When Cs2LiInSb2 (Ibam) is calculated with PBE, the density is 4.57 g/cm³ and the cohesive energy is 2.30 eV/atom.

When La3Mg4Cu2 (P-62m) is calculated with PBE, the density is 4.59 g/cm³, the cohesive energy is 2.98 eV/atom and the states at Fermi level is 1.04 per eV per atom.

When Ti5O8 (F-43m) is calculated with r²SCAN, the density is 4.06 g/cm³, the energy above competing phases is 122 meV/atom, the cohesive energy is 6.63 eV/atom and the states at Fermi level is 0.46 per eV per atom.

As measured, ScSi (Cmcm) has a density of 3.36 g/cm³ (CrB type). When CrB-type ScSi is calculated with r²SCAN, the density is 3.36 g/cm³, the energy above competing phases is -78 meV/atom, the cohesive energy is 5.21 eV/atom and the states at Fermi level is 0.49 per eV per atom.

When GdPdZnGa3 (Cmcm) is calculated with r²SCAN+rVV10, the density is 8.43 g/cm³, the energy above competing phases is 44 meV/atom, the cohesive energy is 3.85 eV/atom and the states at Fermi level is 0.26 per eV per atom.

When BaSr2RhO5 (Immm) is calculated with r²SCAN, the density is 6.06 g/cm³, the energy above competing phases is -1 meV/atom and the cohesive energy is 5.19 eV/atom.

We ran r²SCAN on TlCuHfS3 (Cmcm) and found that its density is 7.00 g/cm³, its energy above competing phases is -66 meV/atom and its cohesive energy is 4.70 eV/atom.

When TlScZrS6 (C2/m) is calculated with r²SCAN, the density is 4.40 g/cm³, the energy above competing phases is 31 meV/atom and the cohesive energy is 4.59 eV/atom.

We ran r²SCAN on Lu3Re7B2 (R-3m) and found that its density is 16.24 g/cm³, its energy above competing phases is 120 meV/atom, its cohesive energy is 6.79 eV/atom and its states at Fermi level is 0.53 per eV per atom.

We ran r²SCAN on RbFeO2 (Ama2) and found that its density is 3.79 g/cm³, its energy above competing phases is 13 meV/atom and its cohesive energy is 4.55 eV/atom.

When NbNi2Be3 (P6/mmm) is calculated with r²SCAN, the density is 6.16 g/cm³, the energy above competing phases is 196 meV/atom, the cohesive energy is 4.74 eV/atom and the states at Fermi level is 0.48 per eV per atom.

In experiments on LiH2PO4 (Pna21), the density is 2.03 g/cm³. We ran r²SCAN+D4 on LiH2PO4 (Pc) and found that its density is 2.30 g/cm³ and its energy above competing phases is 31 meV/atom.

We ran r²SCAN+U on K3Co4O8 (P4mm) and found that its density is 3.52 g/cm³, its energy above competing phases is 126 meV/atom and its states at Fermi level is 0.25 per eV per atom.

We ran r²SCAN on BaMg2As2 (Pnma) and found that its density is 4.25 g/cm³, its energy above competing phases is 37 meV/atom and its cohesive energy is 3.36 eV/atom.

When RbTlSe2 (I4/mcm) is calculated with PBE, the density is 5.58 g/cm³, the energy above competing phases is -3 meV/atom and the cohesive energy is 2.65 eV/atom.

We ran r²SCAN on MnCoB (P-62m) and found that its density is 7.41 g/cm³, its cohesive energy is 5.09 eV/atom and its states at Fermi level is 0.332 per eV per atom.